We ran MACE-MPA-0 (machine-learned potential) on the (100) face of Sc₄SiPS₂ in I4̄m2, No. 119 (slab thickness = 7.9 Å) and found that its surface energy σ is 0.74 J/m2.
We ran GGA-PBEsol on the (110) face of FeNi₃ in P4/mmm, No. 123 (slab thickness = 3.5 Å) and found that its calculated energy gap is 0.00 eV.
When Ac2Cu2O5 in C2/m is calculated with r²SCAN, the DOS within ~0.2 eV of EF is 0.224 states/eV per atom.
When a neutral P antisite on the Te site in UPTe in I4/mmm, No. 139 (calculated in a cell of 30 atoms) is calculated with r²SCAN, the DOS within ~0.4 eV of EF is 0.847 states/eV per atom, the spin polarisation in the vicinity of the Fermi level is 67.08 %, the total spin moment ms of the cell is 18.33 μ_B and the maximum site-projected spin moment is 1.951 μ_B.
When SnPbTeS in Pmmm, No. 47 is calculated with SCAN (remark: doubtful: it includes the strain energy of another functional's geometry), the formation energy from the elements is -0.30 eV/atom.
When the (100) face of Ga₃CoHf₃ in C2/m, No. 12 (slab thickness = 9.3 Å) is calculated with r2SCAN+rVV10, the WF is 3.95 eV.
We ran r²SCAN on Al₁₂Si in Im3̄, No. 204 and found that its formation energy from the elements is 0.13 eV/atom.
We ran r²SCAN on neutral He at an interstitial site in Sn₂In₃RhLa₃ in P31m, No. 157 (calculated in a cell of 27 atoms) and found that its DOS within ~0.4 eV of EF is 0.422 states/eV per atom.
We ran r²SCAN on ZrHf₂Sc₈ in P1̄, No. 2 and found that its formation energy from the elements is 0.06 eV/atom.
When molybdenum trichloride oxide in C2, No. 5 is calculated with SCAN0, the calculated electronic gap between occupied and empty levels is 2.803 eV and the maximum site-projected spin moment is 0.863 μ_B.
When a N-on-O substitution (4-fold site) in zinc orthosilicate in P3̄m1, No. 164 (with 6.25% nitrogen) is calculated with optPBE-vdW, the calculated widest gap in the density of states around EF is 2.049 eV and the calculated electronic gap between occupied and empty levels is 0.000 eV. When undoped Zn2SiO4 (willemite, R-3) is measured, the band gap is 5.4 eV.
We ran r²SCAN on a neutral Ni vacancy (site 1 of 2) in NiPdPtFe in Amm2, No. 38 (relative to the pure elements, supercell of 32 atoms) and found that its E_f is 1.43 eV.
We ran LDA on the (100) face of marcasite-type nickel diselenide in Pnnm, No. 58 (slab thickness = 4.8 Å) and found that its DOS within ~0.2 eV of EF is 0.977 states/eV per atom.
When the (110) face of barium polonide in Fm3̄m, No. 225 (slab thickness = 12.5 Å) is calculated with sX-LDA, the VBM depth below vacuum is 4.09 eV.
We ran MS2 on an isolated sheet of VGaCGe and found that its DOS within ~0.4 eV of EF is 0.547 states/eV per atom.
We ran GGA-PBEsol on a (010) slab of Zn₂CuRh₃ (film thickness ~13 Å, {110}-oriented with respect to the parent cubic axes, Ni in place of the outermost Cu) (remark: doubtful) and found that its magnetic moment per atom is 0.13 μB/atom.
We ran GGA-PBEsol on Nb substituting for Sc (16-fold site) in Sc3Pt7Si4 in P-1 (1 in 6) and found that its energy of substitution is 1.93 eV.
When ordered Mo₀.₅W₀.₅Rh₂ in P1̄, No. 2 is calculated with SevenNet-0 (machine-learned potential), the formation energy from the elements is -0.32 eV/atom.
We ran PET-OMAD-S (machine-learned potential) on a W-on-Pt substitution (site 1 of 2) in D0c AlPt₃ (1 out of 24) (remark: doubtful) and found that its energy of substitution is 1.11 eV.
We ran GGA-PBEsol on the (11-20) surface of Hf2CSe in R3m (6.8 Å film) and found that its WF is 3.81 eV.
We ran HSE on Pt₄W in C2/m, No. 12 and found that its DOS within ~0.4 eV of EF is 0.599 states/eV per atom.
We ran GGA-PBEsol on the (100) surface of YbFe2Ge2 in I4/mmm (5.8 Å film) and found that its magnetic moment per atom is 0.68 μB/atom.
When the (010) surface of NiIn2 in Fddd (7.0 Å film) is calculated with r2SCAN+rVV10, the DOS within ~0.2 eV of EF is 0.533 states/eV per atom.
When the (001) face of ordered Zr₀.₅Ti₀.₅N in I4₁/amd, No. 141 (slab thickness = 4.4 Å) is calculated with PET-OMAD-S (machine-learned potential), the surface energy σ is 1.38 J/m2.
When the (100) surface of BeCd2SeTe2 in Imm2 (8.4 Å film) is calculated with GGA-PBEsol, the VBM depth below vacuum is 5.22 eV.
We ran LDA on an isolated sheet of TiHf₂S₅Se in Cm, No. 8 (1-layer slab) and found that its VBM depth below vacuum is 6.09 eV.
We ran BEEF-vdW on a Cl-on-C substitution (next to 3 Hf and 3 Zr) in Zr₂Hf₃C₂N₃ in Cm, No. 8 (1 out of 6) and found that its DOS within ~0.4 eV of EF is 0.275 states/eV per atom.
We ran GGA-PBEsol on ordered Sn₀.₁₂₅Ge₀.₆₈₇₅Si₀.₁₈₇₅ in Pm, No. 6 and found that its bulk modulus K is 67 GPa.
We ran PET-OMat-S (machine-learned potential) on a W-on-Rh substitution in RhTi₂ in I4/mmm, No. 139 (1 out of 9) and found that its energy of substitution is 1.85 eV.
We ran HSE on the (001) surface of Ta2Al in I41/amd (19.4 Å film) and found that its DOS within ~0.2 eV of EF is 0.407 states/eV per atom.
When the (110) face of dipotassium peroxide in Cmce, No. 64 (slab thickness = 7.2 Å) is calculated with HISS, the calculated energy gap is 3.10 eV.
We ran HSE on the (110) face of Ir₅W₄Mg in P4/mmm, No. 123 (slab thickness = 7.9 Å) and found that its WF is 4.88 eV.